Calculated properties

tetragonal perovskite potassium metaniobate, barium replacing potassium (Ba_K), 1-in-8 replacement by MACE-MPA-0 (machine-learned potential) → substitution energy E_sub -2.5 eV
iron triantimonide (FeSb3) [Im-3], nickel replacing iron (Ni_Fe), 1-in-8 replacement by SevenNet-0 (machine-learned potential) → substitution energy E_sub -0.4 eV
TaMoS2Se2 [P-6m2], chlorine replacing sulfur (Cl_S), 1-in-8 replacement by PET-MAD-S 1.6 (machine-learned potential) (remark: doubtful: it includes the strain energy of another functional's geometry) → substitution energy E_sub -0.5 eV
FeCoPtNi [P4/mmm], neutral cobalt monovacancy (V_Co), 32-atom simulation cell by PBE → electronic DOS in a window of about ±0.4 eV centered on the Fermi energy 0.872 states/eV per atom, spin polarization around the Fermi energy -46.12 %, net magnetic moment of the simulation cell (spin only) 42.37 Bohr magnetons, maximum local spin moment 2.964 Bohr magnetons